{"formula": "HfZr2Pd4As4", "sg": "P1", "case": "neutral Zr interstitial, 33-atom cell", "xc": "r2SCAN", "maximum displacement of a host atom from its unrelaxed position [Å]": 0.099}